When a C atom (in C5H9N2, which has no bond to the surface; bonded to H, C and N; one of 2 alike) of reacted 1,3-dimethylimidazol-2-ylidene (turned into C5H9N2 (with H from the slab, with no bond to the surface)) on amorphous SiO2 with 2.1 OSiMe3 and 2.1 OH per nm² (coverage 0.69 per nm²) is calculated with PBEsol ΔSCF on r²SCAN+rVV10 geometries (remark: not checked against measurements; one small patch, and a learned potential made the glass; the surface is metastable, as it has a lower form; other products may be lower), the core-level C 1s binding-energy shift (relative to C bonded to H, C and N in gaseous IMe) is 0.80 eV.